a palladium sulfide(11-20) slab in P6$_{3}$/mmc, hexagonal (7.2 Å thin film) was studied in BLYP, where its work function equals 4.98 eV.
The neutral magnesium vacancy (V$_{Mg}$) (site 1 of 3) in Mg$_{3}$Cd$_{2}$HgS$_{6}$ in Cm, monoclinic (36 atoms/cell) was studied in GGA-PBEsol (remark: doubtful: the moment doesn't fit the electron count, so bands are partly filled on this k-mesh), where its net spin moment of the cell equals 1.599 μB and its largest spin moment on one atom equals 0.199 μB.
Within r2SCAN+D3(BJ), arsenic substituting for tellurium (As$_{Te}$) (site 1 of 2) in In$_{4}$Te$_{2}$SeS in R3m, rhombohedral (1 out of 8) is found to have a substitution energy of 1.22 eV.
Within GAM, phosphorus substituting for nitrogen (P$_{N}$) (site 3 of 5) in Hf$_{3}$Nb$_{4}$C$_{2}$N$_{5}$ in P1, triclinic (1 out of 10) (remark: doubtful: the cells may differ in a second way, such as a distortion that only some of them made, so their differences needn't come from the stated change) is found to have a density of states within about 0.4 eV of the Fermi level of 0.309 states/eV per atom.
an In$_{2}$AlF$_{6}$(010) slab in C2/m, monoclinic (14.5 Å thin film) was studied in GGA-PBEsol (remark: doubtful), where its work function equals 5.73 eV.
The (11-20) surface of Ca2BiS in R-3m (6.0 Å film) was studied in PET-OMat-S (machine-learned potential), where its surface energy equals 0.61 J/m².
Sc substituting for Gd in GdLa3O in Cmmm (1 in 6) was studied in PET-OMat-S (machine-learned potential), where its substitution energy equals -0.02 eV.
Ta$_{3}$WRu$_{2}$ in P4/mmm, tetragonal was studied in r2SCAN+D3(BJ), where its density of states within about 0.4 eV of the Fermi level equals 0.697 states/eV per atom.
Sr$_{3}$TiAl$_{2}$O$_{9}$ in P-3m1, trigonal was studied in MACE-MPA-0 (machine-learned potential), where its volume equals 11.7 Å³ per atom.
Gallium substituting for zinc (Ga$_{Zn}$) in Cu$_{2}$ZnAl$_{2}$ in P2/c, monoclinic (1 out of 6) was studied in SOGGA, where its density of states within about 0.4 eV of the Fermi level equals 0.223 states/eV per atom.
Within r2SCAN meta-GGA, a neutral tantalum-on-platinum antisite defect (Ta$_{Pt}$) in TaRu$_{2}$Pt in P4/mmm, tetragonal (32 atoms/cell) is found to have a mean outward shift of the defect site's first shell of neighbours of 0.023 Å and a largest shift of a host atom of 0.102 Å.
Within GGA-PBEsol, Ni$_{5}$Ga$_{4}$Al in P4/mmm, tetragonal is found to have a bulk modulus of 176 GPa.
Within GGA-PBEsol, Ti3VO8 in C222 is found to have a net magnetic moment of 0.08 μB per atom.
MgHgS$_{2}$ in Cm, monoclinic was studied in GGA-PBEsol, where its formation energy equals -0.79 eV per atom.
Within SOGGA, hafnium substituting for calcium (Hf$_{Ca}$) in CaMg$_{3}$ in P6$_{3}$/mmc, hexagonal (1 out of 12) is found to have a density of states within about 0.4 eV of the Fermi level of 0.624 states/eV per atom.
Silver substituting for copper (Ag$_{Cu}$) in UCuAs$_{2}$ in P4/nmm, tetragonal (1 out of 8) was studied in GGA-PBEsol, where its lattice constant a equals 3.904 Å, its lattice constant c equals 9.451 Å, its mean distance from the doped site to its 8 nearest neighbours equals 2.695 Å and its change in volume per atom equals 1.208 %.